First-principles data

formula & space group & case & functional & remark & result \\
\hline
amorphous SiO$_{2}$ with 4.1 OH/nm² & - & tetraisopropoxohafnium adsorbed on a full inhibitor layer of (dimethylamino)trimethylsilane (bound by SiMe3(NMe2) + H* → SiC3H9* + C2H7N; 2.8 per nm²), less one molecule per cell,, 1.45 nm² surface unit cell & transition-state theory on rev-vdW-DF2//r2SCAN+rVV10 & not checked against measurements; crowded by its periodic images; one patch of a glass that a learned potential made; the slab has a lower form; with estimated vibrations & log10 of the molecular desorption rate constant in s⁻¹ at 150 °C 11.6 \\
a-Ga$_{2}$O$_{3}$ & - & O atom (bonded to 4 Ga; 3.22 Å from the defect) at an O vacancy (charge 0; the missing O was bonded to 3 Ga; nearest metals Ga at 1.6 Å, Ga at 1.6 Å, Ga at 1.9 Å, Ga at 3.4 Å and Ga at 3.5 Å) & r²SCAN & such values missed their lab check; a learned potential made the glass & C_Q (e²qQ/h) of ¹⁷O 2.23 MHz; asymmetry η$_{Q}$ of the quadrupole coupling tensor 0.46 \\
hydroxylated hexagonal La2O3(0001), with 10.0 OH per nm² & - & adsorbed product of the step OH* + EtSH → SEt* + H2O, coverage 0.83 per nm² & r2SCAN on r2SCAN+rVV10 geometries & one of several forms of this termination; the surface is metastable, as it has a lower form; the product may have lower forms & ΔE$_{vac}$ relative to the adsorbate-free surface 0.22 eV \\
underdense amorphous InGaZnO$_{4}$ of density 5.53 g/cm³ & - & H atom (neighbours In at 1.83 Å (which has 4 O), In at 2.13 Å (4 O); nearest O at 2.55 and 2.58 Å) at an O vacancy holding two H (charge +2; as one H on metal and a hydroxyl; the missing O was bonded to 2 In and 2 Zn; nearest metals In at 1.9 Å, In at 2.1 Å, Zn at 2.4 Å, Zn at 3.1 Å and Ga at 3.6 Å) & r²SCAN & such values missed their lab check, which had only other elements; a learned potential made the glass & ²H quadrupole coupling constant C_Q 0.053 MHz; asymmetry η$_{Q}$ of the quadrupole coupling tensor 0.05 \\
clean (100)-oriented TiN surface & - & surface Ti atom (bonded to 5 N, and to Cl of the adsorbate; 0.1 Å above the adsorbate-free surface's top heavy atom) beside reacted HCl (split into Cl (on Ti) and H (on Ti)), adsorption density 0.86 nm⁻² & RPBE ΔSCF on r2SCAN+rVV10 geometries & its lab check passed, but had no case like this; other products may be lower & Ti 2p3/2 core-level shift with respect to the substrate line 0.49 eV \\
adsorbed SiF$_{2}$I on Si-terminated CoSi$_{2}$(111) & - & - & r2SCAN+rVV10//rev-vdW-DF2 & the same calculation in rev-vdW-DF2 missed its lab check & ΔE$_{form}$ (ref. HF(g), SiH$_{4}$(g), HI(g), H$_{2}$(g)) -4.54 eV \\
bare RuAl(110) & - & surface Ru atom (bonded to 6 Al and 4 Ru, and to Ta and Cl of the adsorbate; 0.1 Å above the adsorbate-free surface's top heavy atom; one of 2 alike) beside reacted TaCl5 (split into Cl4Ta (on Al and Ru) and Cl (on Al and Ru)), coverage 1.00 per nm² & RPBE ΔSCF on r2SCAN+rVV10 geometries & its lab check passed, but had no case like this; other products may be lower & Ru 3d5/2 core-level shift with respect to the substrate line 0.50 eV \\
the gas-phase reaction YCl3(AsH3) → YCl3 + AsH3 & - & - & a collision-limit estimate on ωB97M-V//PBE0-D3(BJ) & not checked against measurements & maximum possible log10 k∞ at 200 °C, k∞ in s⁻¹ 9.2; maximum possible log10 k∞ at 300 °C, k∞ in s⁻¹ 10.5; maximum possible log10 k∞ at 400 °C, k∞ in s⁻¹ 11.4 \\
silicon (space group Fd-3m) substitutionally doped with indium to 7.7×10²⁰ atoms/cm³ (1.56 atomic percent) & - & periodically doped with neutral impurities, r2SCAN cell parameters from before doping, excluding SOC & r²SCAN & not checked against measurements & no. of itinerant holes per dopant atom 1 \\
H out-diffusion at the Rh(111) surface & - & the most weakly bound atom of an adsorbed layer of 10.6 H atoms/nm² (6 per cell), with the others left on the surface, from its most stable site up to 2.15 Å deep to that on the surface, no tunneling & RPBE + harmonic transition-state theory on rescaled rev-vdW-DF2 geometries and vibrations & not checked against measurements & log₁₀[k(200 °C)/s⁻¹] 11.0; log₁₀[k(300 °C)/s⁻¹] 11.4; log₁₀[k(400 °C)/s⁻¹] 11.6 \\
bixbyite In$_{2}$O$_{3}$ & #206 & F-F pair ($\mathrm{F_{O}}$–$\mathrm{F_{i}}$), charge +1, spin 1/2, about C1 symmetry, nucleus: O with 4 In at 2.09 to 2.45 Å and 1 F at 2.39 Å, with the most spin & PBEsol on HSE06 geometries & - & isotropic hyperfine parameter a for ¹⁷O -15.1 MHz; oxygen-17 anisotropic hyperfine constant b, defined by A∥ = a + 2b -54.7 MHz; eQV_zz/h at the ¹⁷O nucleus -5.41 MHz; N↑ − N↓ in the atom's Voronoi cell 0.352 electrons \\
ClF3 adsorbed on fluorinated monoclinic ZrO2(-111), with 18.0 F per nm² & - & coverage 0.75 per nm², intact & HSE06-D3//r2SCAN+rVV10 & not checked against measurements; partly dissociated, with a bond stretched by over 18%; the surface is metastable, as it has a lower form; a bond of the surface opens & adsorption energy (negative if bound) -0.82 eV \\
amorphous Si2N2O with 1.7 NH2, 3.4 OH and 3.4 NH per nm² & - & etch step (*NH)2(*O)Si(OH) + H2O(g) → (*NH)(*O)Si(OH)2 + *NH2 (H2O breaking the Si-N back bond), at the Si that starts bonded to O at 1.62, O at 1.66, N at 1.70 and N at 1.73 Å, whose 1.73 Å bond breaks, 1.18 nm² cell & RPBE//r2SCAN+rVV10 & not checked against measurements; one patch of a glass that a learned potential made; one site of one small amorphous model; the surface is metastable, as it has a lower form & adsorption energy of the pre-reaction complex (negative if exothermic) -0.28 eV; relative energy of the product at the best site found (separated reactants as zero) -0.27 eV \\
Ta,N-codoped polar orthorhombic HfO$_{2}$ (Pca2₁) with Ta on 3.12% of cation sites and N on 1.56% of anion sites & - & zero stress, one Hf$_{31}$TaO$_{63}$N SQS supercell, coherent switching, oxygen moving across the cation planes, Pbcm pathway & r2SCAN+rVV10 & this method missed its lab check; real films switch at far lower fields & intrinsic E$_{c}$ from the steepest slope of the path (forward) 19.8 MV/cm; intrinsic coercive field from the maximum slope of the switching path, backward 19.2 MV/cm \\
rupture of the Si–O linkage of Si(OH)$_{3}$-OH by HF acting together with H$_{3}$O⁺ in water & - & explicit solvation by 3 extra waters, 1 molar etchant in preassociated form, associative channel & DLPNO-CCSD(T)/CBS//B3LYP-D4 plus ωB97M-V/SMD solvation & this method missed its lab check & free energy of activation ΔG$_{act}$ (25 °C, max. rise from reactants or any prior minimum) 67.3 kJ mol⁻¹; per-bond log10 TST rate (rate in s⁻¹) for 1 M preassociated etchant at T = 25 °C 1.0 \\
formation of the OH⁻ fragment ion from gas-phase SnH(OH)3⁻ by neutral loss of SnH(OH)2 & - & - & ωB97M-V//ωB97X-D3(BJ) & not checked against measurements & dissociation energy (T = 0 K) 2.78 eV \\
SrPb & #63 & at the r2SCAN equilibrium geometry, lattice constants ordered c < a < b & PBEsol & - & a-axis ρ₀λ figure of merit in the constant-mean-free-path approximation 32.7 ×10⁻¹⁶ Ω m²; resistivity–mean free path product for transport along b, constant-λ approximation 53.4 ×10⁻¹⁶ Ω m²; c-axis ρ₀λ figure of merit in the constant-mean-free-path approximation 23.6 ×10⁻¹⁶ Ω m²; resistivity-mean free path product ρλ in the constant-λ approximation (from the orientationally averaged conductivity) 32.7 ×10⁻¹⁶ Ω m² \\
CH$_{4}$ on the clean rutile TiO$_{2}$(110) surface & - & molecular adsorption, coverage 0.87 nm⁻² & r2SCAN+rVV10 & - & net charge of the adsorbed species by Bader partitioning 0.02 e; adsorption-induced change in vacuum level, ΔE$_{vac}$ -0.19 eV \\
ring-opening reaction between aqueous OH⁻ and the strained-SiO$_{2}$ model compound SiF$_{2}$O(SiH$_{2}$O) via Si–O scission at SiF$_{2}$-O & - & microsolvated by 3 extra waters, 1 mol/L etchant, associative route & ωB97M-V/SMD//B3LYP-D4 & this method missed its lab check & relative electronic energy of the pre-reactive complex (separated reactants set to zero) -17.8 kJ mol⁻¹; electronic energy change on forming the intermediate adduct from the isolated reactants -196.5 kJ mol⁻¹; electronic energy of TS2 (Si-O bond cleavage) relative to the separated reactants -189.2 kJ mol⁻¹; relative electronic energy of the product complex (separated reactants set to zero) -259.2 kJ mol⁻¹ \\
4H-SiC & P63mc & B on C's site next to B on C's site, in its lowest form at each charge & r²SCAN & not checked against measurements & lowest principal value of the defect elastic dipole, q = -1, Fermi energy at the valence-band maximum (expansion positive) 4.1 eV; second-largest principal value of the elastic dipole tensor P$_{ij}$ at q = -1 with the Fermi level at the valence band edge (positive sign for expansion) 16.6 eV; highest elastic dipole principal value for the defect with charge -1, Fermi level at the top of the valence band (expansion positive) 20.6 eV \\
F impurity at the Sigma 3 (112) symmetric tilt boundary about [1-10] in bcc W & - & most stable interstitial segregation site, A = 0.74 nm² per solute atom & r²SCAN & this method missed its lab check & impurity segregation energy with respect to the substitutional position in bulk W (negative = attractive) -0.94 eV \\
gas-phase reaction Ru(CH2CHCH2)2(cod) → Ru(cyclo[CH2CH2CHCHCH2CHCHCH])(CH2CHCH2) + CH3CHCH2 & - & cod: 1,5-cyclooctadiene & RPBE//PBE0-D3(BJ) & the same calculation in ωB97M-V missed its lab check on main-group barriers & enthalpy of activation at 298 K for a single step 228.5 kJ mol⁻¹ \\
LaAlO$_{3}$ (amorphous) & - & reaction La-O + NH3 → La-NH2 + H-O of one molecule with one La-O bond, one La–O bond (2.79 Å, chosen for a low saddle-point energy), La under attack 6-fold coordinated by O, leaving O 4-fold by La at 87°, 127° and 130° to the bond & r2SCAN on r2SCAN+rVV10 geometries & not checked against measurements; a learned potential made the glass; other bonds change too; the search is unsure in glasses with a metal & initial-state energy (molecule next to the bond) referenced to the free gas and the bare glass -0.61 eV \\
initially bare Cu(111), after adsorbing 18.2 N per nm² & - & removal of one surface atom as Cu(g), 0.66 nm² cell & rev-vdW-DF2//r2SCAN+rVV10 & not checked against measurements; a rebuilt layer, which a real surface needn't reach; an upper bound & E$_{removal}$ (easiest site found, any ligands from the surface) 3.35 eV \\